Computed values

crystal & space group & system & functional & ΔE_f [eV] \\
\hline
Ru2NiAl2 & I4mm & neutral Al vacancy (8-fold site), 25-atom cell, from the pure elements & PET-OMat-S (machine-learned potential) & 3.62 \\